{"formula": "oxygen vacancy near the a-Al2O3/a-In3GaZn2O8 interface", "case": "5.2 Å into the a-Al2O3 from interface 1", "xc": "HISS", "remark": "one site in one model; one charge is only metastable; the defect moves or rebonds away from this site; a lower state of another sort isn't counted; a lower structure may be missing; the same calculation in HSE06 missed its lab check", "ε(+2/+1) − E_VBM, a-In3GaZn2O8 [eV]": 4.93, "ε(+2/0) − E_VBM, a-In3GaZn2O8 [eV]": 4.38}
{"formula": "In on Hf's site near the interface of amorphous HfO2 on amorphous In3GaZn2O8", "case": "1.2 Å into the amorphous HfO2 from interface 2, at a site bonded to 6 O", "xc": "DFT-r2SCAN", "remark": "one site in one model; a metastable level in HSE06; the same calculation in HSE06 missed its lab check", "ε(0/-1) − E_VBM, a-In3GaZn2O8 [eV]": 0.22}